When C12H9ClMnN8 (P-1) is calculated with r2SCAN+rVV10, the d_NN(C–H) is 1.08 angstrom, the nearest-neighbour spacing d(N–N) is 1.16 angstrom, the d_NN(C–N) is 1.29 angstrom, the nearest-neighbour spacing d(C–C) is 1.38 angstrom, the d_NN(C–Cl) is 1.73 angstrom and the d_NN(Mn–N) is 2.16 angstrom.
When Rh3In2Sb (Cmcm) is calculated with r2SCAN, the d_NN(Rh–Sb) is 2.58 angstrom and the d_NN(Rh–In) is 2.74 angstrom.
When KLi2SbS4 (I-42m) is calculated with r2SCAN, the d_NN(Sb–S) is 2.34 angstrom, the d_NN(Li–S) is 2.54 angstrom and the d_NN(K–S) is 3.15 angstrom.
When Yb5Si3O12S (P63/m) is calculated with r2SCAN, the d_NN(Si–O) is 1.60 angstrom, the d_NN(Yb–O) is 2.25 angstrom and the d_NN(Yb–S) is 2.89 angstrom.
When Lu6Cu23 (Fm-3m) is calculated with r2SCAN, the nearest-neighbour spacing d(Cu–Cu) is 2.43 angstrom and the d_NN(Lu–Cu) is 2.84 angstrom.
When HfTa2NbC4 (P2/m) is calculated with r2SCAN, the d_NN(Ta–C) is 2.23 angstrom, the d_NN(Nb–C) is 2.27 angstrom and the d_NN(Hf–C) is 2.28 angstrom.
When C14H6K2O18Tb2 (P-1) is calculated with r2SCAN+rVV10, the d_NN(H–O) is 0.98 angstrom, the d_NN(H–C) is 1.09 angstrom, the d_NN(C–O) is 1.25 angstrom, the nearest-neighbour spacing d(C–C) is 1.39 angstrom, the d_NN(Tb–O) is 2.33 angstrom and the d_NN(K–O) is 2.70 angstrom.
We ran r2SCAN+rVV10 on Fr2PuO3 (Cmc21) and found that its d_NN(Pu–O) is 2.03 angstrom and its d_NN(Fr–O) is 3.03 angstrom.
When Y6CO5 (C2/m) is calculated with r2SCAN, the d_NN(Y–C) is 2.39 angstrom and the d_NN(Y–O) is 2.41 angstrom.
When Ba4Au2N (P21/m) is calculated with r2SCAN, the d_NN(Ba–N) is 2.47 angstrom and the d_NN(Ba–Au) is 3.29 angstrom.
When AgZnTe2 (I-42d) is calculated with r2SCAN+rVV10, the d_NN(Zn–Te) is 2.61 angstrom and the d_NN(Ag–Te) is 2.72 angstrom.
We ran r2SCAN on AgAu6Sn8 (R-3) and found that its d_NN(Au–Sn) is 2.74 angstrom and its d_NN(Ag–Au) is 3.16 angstrom.
We ran r2SCAN on YSc4Cu5 (P4/mmm) and found that its d_NN(Sc–Cu) is 2.76 angstrom and its d_NN(Y–Cu) is 3.01 angstrom.
We ran r2SCAN on SrZrN2 (P4/nmm) and found that its d_NN(Zr–N) is 2.01 angstrom and its d_NN(Sr–N) is 2.52 angstrom.
When Fr2PbF8 (C2/m) is calculated with r2SCAN, the nearest-neighbour spacing d(F–F) is 1.40 angstrom, the d_NN(Pb–F) is 2.08 angstrom and the d_NN(Fr–F) is 2.97 angstrom.
When Ca2PtZn2 (C2/c) is calculated with r2SCAN, the d_NN(Pt–Zn) is 2.55 angstrom and the d_NN(Ca–Zn) is 3.05 angstrom.
We ran r2SCAN on Hf3Zr3MnTe2 (P-62m) and found that its d_NN(Hf–Mn) is 2.61 angstrom and its d_NN(Zr–Te) is 2.98 angstrom.
We ran r2SCAN+rVV10 on LaPuBr6 (R-3) and found that its d_NN(Pu–Br) is 2.87 angstrom and its d_NN(La–Br) is 2.94 angstrom.
When ScPd15Cu4 (P4/mmm) is calculated with r2SCAN, the d_NN(Pd–Cu) is 2.70 angstrom, the nearest-neighbour spacing d(Pd–Pd) is 2.70 angstrom and the d_NN(Sc–Pd) is 2.74 angstrom.
When Co2Ni6Cu3 (R-3m) is calculated with r2SCAN, the d_NN(Co–Ni) is 2.46 angstrom, the nearest-neighbour spacing d(Cu–Cu) is 2.47 angstrom and the nearest-neighbour spacing d(Ni–Ni) is 2.47 angstrom.
When C20H30Li2N2O12 (P-1) is calculated with r2SCAN+rVV10, the d_NN(O–H) is 0.98 angstrom, the d_NN(N–H) is 1.02 angstrom, the d_NN(C–H) is 1.08 angstrom, the d_NN(C–O) is 1.26 angstrom, the nearest-neighbour spacing d(C–C) is 1.39 angstrom and the d_NN(Li–O) is 1.90 angstrom.
We ran r2SCAN+U on K2Ni2Mo3O12 (P21/c) and found that its d_NN(Mo–O) is 1.71 angstrom, its d_NN(Ni–O) is 2.01 angstrom and its d_NN(K–O) is 2.62 angstrom.
When Ag2PuO4 (P2/m) is calculated with r2SCAN, the d_NN(Pu–O) is 1.76 angstrom and the d_NN(Ag–O) is 2.08 angstrom.
When InCr3Se3 (P63/m) is calculated with r2SCAN, the d_NN(Cr–Se) is 2.54 angstrom and the d_NN(In–Se) is 3.42 angstrom.
We ran r2SCAN on CrPdPt2 (P4/mmm) and found that its d_NN(Cr–Pt) is 2.66 angstrom and its nearest-neighbour spacing d(Pd–Pd) is 2.74 angstrom.
When HfTiCSe (R3m) is calculated with r2SCAN, the d_NN(Hf–C) is 2.24 angstrom, the d_NN(Ti–C) is 2.26 angstrom and the d_NN(Ti–Se) is 2.64 angstrom.
When TiTa3Se6 (P6322) is calculated with r2SCAN, the d_NN(Ti–Se) is 2.59 angstrom and the d_NN(Ta–Se) is 2.60 angstrom.
We ran r2SCAN+U on Li3CrCl6 (R-3) and found that its d_NN(Cr–Cl) is 2.35 angstrom and its d_NN(Li–Cl) is 2.45 angstrom.
When La2Co3Sn5 (Ibam) is calculated with r2SCAN, the d_NN(Co–Sn) is 2.49 angstrom and the d_NN(La–Sn) is 3.18 angstrom.
We ran r2SCAN on Rh2Pd (P-3m1) and found that its nearest-neighbour spacing d(Rh–Rh) is 2.64 angstrom and its nearest-neighbour spacing d(Pd–Pd) is 2.71 angstrom.
When chopinite Mg3(PO4)2 (P21/c) is calculated with r2SCAN, the d_NN(P–O) is 1.53 angstrom and the d_NN(Mg–O) is 1.94 angstrom.
We ran r2SCAN on MgZn (Pnma) and found that its nearest-neighbour spacing d(Zn–Zn) is 2.70 angstrom and its d_NN(Mg–Zn) is 2.74 angstrom.